r²SCAN predicts that the Ga-vacancy pair (Ga_Si–V_Si) in zinc-blende Si0.5Ge0.5 (an ordered alloy, in its lowest form at each charge) (remark: not checked against measurements) has a relaxation volume in charge state 0 of -8.7 Å3, a minimum dE_f/dε over defect orientations for biaxial tensile strain in the (001) plane, charge state 0 of 22 meV/%, a biaxial strain coefficient of the defect formation energy ((001) plane, tensile positive), highest value over all orientations, charge state 0 of 132 meV/%, a dE_f/dε for uniaxial stress ∥ [110] (ε > 0 in tension, q = 0, min. over orientations) of -15 meV/% and a dE_f/dε for uniaxial stress ∥ [110] (ε > 0 in tension, q = 0, max. over orientations) of 113 meV/%. PBEsol (partly with r2SCAN force constants) + T-matrix and Boltzmann transport predicts that interstitial Ni in BN [F-43m] (neutral, 1e20 defects/cm³) (remark: the same calculation in r2SCAN missed its lab check; rough, as a distortion around the defect is nearly unstable) has a mean inverse phonon lifetime at 3 THz from defect-induced force-constant changes alone of 14 ns⁻¹, a mean inverse phonon lifetime at 4 THz from defect-induced force-constant changes alone of 110 ns⁻¹, a mean inverse phonon lifetime at 6 THz from defect-induced force-constant changes alone of 400 ns⁻¹, a mean inverse phonon lifetime at 8 THz from defect-induced force-constant changes alone of 230 ns⁻¹, a mean inverse phonon lifetime at 12 THz from defect-induced force-constant changes alone of 160 ns⁻¹ and a mean inverse phonon lifetime at 16 THz from defect-induced force-constant changes alone of 150 ns⁻¹. PBE0-D3(BJ)//ωB97X-D3(BJ) gives the gas-phase dissociative electron attachment e⁻ + MoCl4(OMe) → MoCl4⁻ + OCH3 (remark: not checked against measurements) a thermochemical threshold Eth(0 K) of -0.58 eV. r2SCAN with HSE06 band edges predicts that a H-for-F substitution (H_F) in rhombohedral yttrium oxide fluoride (remark: the carriers may be the host's own; a charge may not be stable; such peaks were too low in GaN) has a peak photon energy emitted if hole capture by the -1 charge state is radiative of 4.82 eV. r2SCAN+rVV10 gives the band of the Zn-O stretch of O bonded to two Hf and Zn (mixed with the motion of the slab's own bonds; 2 modes per cell) at the reacting site after the step O-H* + ZnEt2 → O-ZnEt* + C2H6 on hydroxylated monoclinic HfO2(-111) with terminal and bridging OH densities of 2.3 and 2.3 nm⁻² respectively (1.3 nm² cell) (remark: not checked against measurements; the product may have lower forms; less sure, as it couples to atoms that were held) an infrared intensity per cell for polarization perpendicular to the surface of 52 km/mol. CCSD(T)//ωB97X-D3(BJ) predicts that the dissociative attachment process e + SnCl2Br → Br + SnCl2⁻ in the gas phase (remark: not checked against measurements) has a thermochemical threshold Eth(0 K) of -0.32 eV. optB88-vdW//rev-vdW-DF2 gives Ni(acac)2 adsorbed on Ni/Si-terminated NiSi(111) precovered with 2.6 Si per nm² (1.54 nm² cell, acac: acetylacetonate) (remark: the same calculation in rev-vdW-DF2 missed its lab check on clean surfaces) an adsorption energy E_ads (negative = bound) of -1.84 eV. DD-RSH-CAM predicts that a Cr-for-Ba substitution (Cr_Ba) in tetragonal perovskite barium titanium oxide (remark: the perfect host is probably unstable at 0 K; less sure for a partly filled d or f shell; this method missed its lab check) has a transition level ε(3+/+) measured from the VBM of 1.23 eV, a transition level ε(3+/+) measured down from the CBM of 3.13 eV, a transition level ε(+/0) measured from the VBM of 2.57 eV and a transition level ε(+/0) measured down from the CBM of 1.79 eV. r²SCAN predicts that single Si atom adsorbed on the fcc Al(111) surface in each periodic cell (111 Å² surface cell) (remark: not checked against measurements) has a k∥-conserving fraction of electron reflection of 0.72 and an electron interband reflection coefficient of 0.05. harmonic transition-state theory on rev-vdW-DF2 predicts that Al(CH3)2* + MoCl4* → Al(CH3)2Cl* + MoCl3* on Mo(110) (remark: this method missed its lab check on barriers; close to its periodic image, so may depend on the cell's size; only an estimate, as no saddle converged) has a log10(kf/s⁻¹) at 200 °C, per site at unit coverages of 5.3, a log10(kf/s⁻¹) at 300 °C, per site at unit coverages of 6.5, a log10(kf/s⁻¹) at 400 °C, per site at unit coverages of 7.4 and a log10 of the reverse rate constant in s⁻¹ at 300 °C, per site at unit coverages of 13.1. HSE06 on r2SCAN geometries predicts that a Zn atom (neighbours O at 1.88, 1.90 and 1.97 Å; H at 1.66 Å; nearest metal Zn at 2.77 Å; 1.66 Å from the defect) at interstitial H (charge 0; as H on metal; nearest metals Zn at 1.7 Å, In at 2.2 Å, Zn at 2.3 Å, Zn at 2.7 Å and In at 3.2 Å) in amorphous In-Zn-O with In:Zn = 1:2 (remark: a learned potential made the glass; the structure isn't a minimum in HSE06; this form is never the stable one in HSE06) has a local s spin magnetization inside the PAW sphere of -0.012 electrons, a spin-up minus spin-down p occupancy of the atom's PAW sphere of 0.031 electrons and a d-projected spin population within the atomic PAW sphere of 0.068 electrons. rev-vdW-DF2 gives *CHC(O)CHCC(C)CC + *O → *CCC(C)CCHC(C)O + *OH on Ru(10-11) (remark: this method missed its lab check) a transition-state energy relative to the separately adsorbed reactants of 1.71 eV.